[r²SCAN] Ag2CdSnS2Se2 (C2), neutral S-on-Sn antisite, 32-atom cell: mean outward displacement of first-shell atoms from the defect site = -0.023 Å, maximum change in position of a host atom = 0.353 Å
[r2SCAN+D3(BJ)+SOC] MgHg3Se2Te2 (Cmm2, no. 35), sulfur replacing selenium, 1-in-8 replacement (remark: doubtful: it includes the strain energy of another functional's geometry): ΔE_sub = -0.1 eV